PbZrBr6 (space group P312, No. 149), freestanding sheet, 2-layer-thick film
functional: DFT-LDA
cleavage energy: 0.14 J m-2

InGaSe2 (space group R3m), sheet, 3 layers
functional: PET-MAD-S 1.6+D3(BJ) (machine-learned potential)
cleavage energy: 0.32 J m-2